First-principles data

- In-Ga-Zn oxide (amorphous, 2:1:2 metal atomic ratio), O atom (bonded to 4 In; 3.62 Å from the defect) at an O vacancy (charge +2; the missing O was bonded to 2 In, 1 Ga and 1 Zn; nearest metals Zn at 2.0 Å, Ga at 2.4 Å, In at 2.4 Å, In at 2.4 Å and Zn at 3.2 Å): LAK on r2SCAN geometries (remark: such values missed their lab check; a learned potential made the glass; includes a lasting rearrangement of the glass) quadrupole coupling C_Q of ¹⁷O -0.64 MHz
- gaseous OMCTS⁺, doublet, cation of: octamethylcyclotetrasiloxane: ωB97X-D3(BJ) least positive Hirshfeld charge on one CH3 group -0.05 e, most positive Hirshfeld charge on one CH3 group 0.29 e, least positive Hirshfeld charge on one Si atom 0.53 e, most positive Hirshfeld charge on one Si atom 0.61 e, least positive Hirshfeld charge on one O atom -0.35 e, most positive Hirshfeld charge on one O atom -0.32 e
- neutral Zr atom interacting with a neutral Mo atom in vacuum, lowest state found, referenced to the free atoms: scalar-relativistic CCSD(T) (remark: not checked against measurements) interaction energy (2 Å apart) -2.786 eV
- O vacancy near the interface of a-Al2O3 on In2O3(001) in the bixbyite (Ia-3) structure, 1.9 Å into the amorphous Al2O3 from interface 2, at a site bonded to 3 Al, Fermi level at the VBM of bixbyite In2O3, against O2 molecules: HSE06 (remark: one site in one model; a lower structure may be missing; not checked against measurements) formation energy (charge +2) -3.02 eV
- clean Si(100)-p(2×2) with buckled dimers, one impact of a neutral 50 eV Ar atom, incident at 75° from the normal, on a line that passes 1.56 Å from Si at the top and 1.55 Å from Si 0.7 Å below the top, slab at 0 K, at the moment of the greatest force on the projectile: r2SCAN molecular dynamics (remark: one trajectory, not a mean) force on the projectile 11.1 eV/Å, distance from the projectile to the nearest Si atom 1.79 Å, depth of the projectile (below the host's highest atom, negative above it) -1.60 Å, kinetic energy of the projectile 44.77 eV
- (0001) face of α-quartz (SiO2) carrying 9.7 geminal silanol groups per square nanometre, ordered monolayer of the aminosilane C16H21NSi (O-H* + R-SiMe2(NMe2) → O-SiMe2R* + HNMe2, R = biphenyl-4-yl), grafting density 2.44 molecules/nm², 2 per simulation cell: BEEF-vdW on rev-vdW-DF2 geometries (remark: not checked against measurements; includes a rearrangement of the surface) reaction energy per molecule (from the uncoated surface and the gas, negative if favourable) -0.85 eV
- the aqueous cleavage of the Ge-Te bond of GeH2(OH)-TeGeH3 (a cluster model of GeTe) by OH⁻, 3 further explicit waters, etchant at 1 mol/L, direct path with no adduct: ωB97M-V/SMD//B3LYP-D4 (remark: this method missed its lab check; the change with temperature is unreliable) Gibbs energy barrier at 80 °C (largest rise from the reactants or any minimum reached first) 58.4 kJ/mol, log10 of the Eyring rate per bond in s⁻¹ (80 °C, 1 mol/L of etchant) 4.2
- aluminum oxide (Al2O3) [R-3c], corundum phase, under uniaxial tensile stress in the [10-1-1] direction: r2SCAN volume change (at 11.2% tensile strain) 5.7 %, volume change (at 12.5% tensile strain) 6.4 %
- F-43m SiGe host with nitrogen incorporated at 3.7% of the germanium lattice positions (8.7×10²⁰ cm⁻³), ordered alloy, neutral dopants in a periodic supercell, undoped r2SCAN lattice parameters, 3m site symmetry, without SOC: r2SCAN (remark: not checked against measurements; another form is close in energy, and other methods may prefer it) share of the conduction band edge on N 2.6 %, spin splitting of the conduction band edge (minority minus majority) 0.128 eV
- reaction Ir(EtCp)(chd)* → Ir(cyclo[CH2CHCHCHCHCH])(EtCp)* + H* on Ir(111) precovered with 7.4 O per nm², 1.61 nm² cell, chd: 1,3-cyclohexadiene: rev-vdW-DF2 (remark: this method missed its lab check on clean surfaces' barriers; includes a transfer of charge that depends on the cell, and is probably overstated; an adsorbed state may be short-lived) activation barrier from the adsorbed reactant 0.49 eV
- ruthenium metal (Ru) [P63/mmc], adsorbed atomic C on the (0001) surface, C at a mid-terrace fcc site, coordinated to 3 terrace Ru atoms, one C every 8.1 Å along the step direction, B-type step (close-packed, triangular microfacet), unreconstructed stepped (01-19) surface with alternating A/B steps and terraces averaging 10.5 Å wide: PBEsol (remark: not checked against measurements; on a coarse k-mesh; may be a saddle) energy above its best site in the terrace's middle 0.71 eV
- bare Co(0001), ordered monolayer of the alkyne C14H26 (R-C≡CH → RCC* + ½ H2, R = dodecyl): rev-vdW-DF2 (remark: this kind of calculation missed its lab check) packing density with the lowest energy per molecule (out of 3.81, 4.76 and 5.44) 4.76 molecules/nm²
- platinum (Pt) [Fm-3m], interstitial O at the intrinsic stacking fault on (111): r2SCAN Bader charge of O (on the lowest site in the fault) -0.82 e, distance from O to its nearest atom (on the lowest site in the fault) 2.041 Å, Bader charge of O (far from the fault) -0.82 e, distance from O to its nearest atom (far from the fault) 1.994 Å, relaxation volume (far from the fault) 12.3 Å³
- β-Si3N4(0001) with 6.0 NH2 and 6.0 NH per nm², etch step (*N)2SiF2 + HF(g) + iPrOH(g) → (*N)SiF3 + *NH + CH3(CH(CH3)(OH))(g) (HF breaking the Si-N back bond, with iPrOH as the proton's relay; once the site has reacted with 1 HF; the site also has a dative bond to *NH2), 1.50 nm² cell: RPBE//r2SCAN+rVV10 (remark: not checked against measurements; a lower adsorbed state, with the proton already passed, may exist) co-adsorption energy of both molecules before reaction (negative if bound) -0.63 eV
- CO⁺ + RuH2(CO)2 + 2e⁻ fragmentation channel of gas-phase RuH2(CO)3 under electron impact: PBE0-D3(BJ)//ωB97X-D3(BJ) (remark: not checked against measurements) thermochemical threshold energy at 0 K 15.68 eV
- gaseous InF3(C2H4)⁺, doublet, rearranged, cation of: (ethylene)trifluoroindium: ωB97X-D3(BJ) zero-point energy 1.617 eV